Computed values

formula & space group & system & theory & on-site force constant along the stiffest axis (all other atoms fixed) [eV/Å²] & second-largest eigenvalue of the single-atom Hessian (all other atoms frozen) [eV/Å²] & on-site force constant along the softest direction (all other atoms fixed) [eV/Å²] \\
\hline
4H-SiC & P63mc & P on C's site next to Ti on Si's site, 4H polytype, charge 0, Cs but nearly C3v symmetry, atom: the defect's P, with 3 Si and 1 Ti as neighbours & r2SCAN meta-GGA & 24.1 & 23.6 & 21.6 \\